First-principles data

harmonic transition-state theory on rev-vdW-DF2 predicts that the reaction Si2* → 2 Si* on Si-terminated tetragonal MoSi2(112) (remark: this method missed its lab check on barriers; the saddle has no imaginary mode on a rigid slab; the surface itself rearranges) has a log10 of the backward rate constant in s⁻¹ (300 °C, per site at unit coverages) of 11.1. harmonic transition-state theory on r2SCAN+rVV10//rev-vdW-DF2 predicts that PH$_3$* dissociation to PH$_2$* + H* at the (110) surface of molybdenum (remark: the same calculation in rev-vdW-DF2 missed its lab check on barriers; no saddle, as the path falls straight to the products; a reactant or product has no intact minimum; further bonds break past the saddle) has a log10 of the backward rate constant in s⁻¹ (300 °C, per site at unit coverages) of 2.7. harmonic transition-state theory on RPBE//rev-vdW-DF2 gives the reaction PtCl(CO)2* → PtCl(CO)* + CO* on Si-terminated PtSi(011) (axes b < a < c) (remark: the barrier may be too low, as DFT didn't follow the whole path) a log10 of the backward rate constant in s⁻¹ (300 °C, per site at unit coverages) of 2.3. harmonic transition-state theory on rev-vdW-DF2 predicts that Zn(C$_2$H$_5$)Cl* dissociation to Zn(C$_2$H$_5$)* + Cl* at the (111) surface of rhodium (remark: this method missed its lab check on barriers; no saddle, as the path falls straight to the products; a reactant or product has no intact minimum) has a log10 of the backward rate constant in s⁻¹ (300 °C, per site at unit coverages) of 9.7. harmonic transition-state theory on rev-vdW-DF2 predicts that Br atom transfer from adsorbed TiBr$_3$ to the Al-terminated Al$_3$Ti(110) surface, leaving TiBr$_2$* (remark: this method missed its lab check on barriers; no saddle was found on the path) has a log10 of the backward rate constant in s⁻¹ (300 °C, per site at unit coverages) of 12.5. harmonic transition-state theory on rev-vdW-DF2 predicts that ZnF$_2$* dissociation to ZnF* + F* at the (110) surface of tungsten (remark: this method missed its lab check on barriers; no saddle, as the path falls straight to the products) has a log10 of the backward rate constant in s⁻¹ (300 °C, per site at unit coverages) of 10.1 and a log10 of the reaction probability per collision from the gas (300 °C) of 0.0. harmonic transition-state theory on RPBE//rev-vdW-DF2 predicts that the reaction AlHI* → AlH* + I* on Al/Rh-terminated RhAl(110) has a log10 of the backward rate constant in s⁻¹ (300 °C, per site at unit coverages) of 6.8. harmonic transition-state theory on rev-vdW-DF2 gives the reaction AlH2(Cp)* → AlH2* + (Cp)* on Al-terminated γ-TiAl(110) (remark: this method missed its lab check on barriers) a log10 of the backward rate constant in s⁻¹ (300 °C, per site at unit coverages) of 9.9 and a log10 of the reaction probability per collision from the gas (300 °C) of 0.0.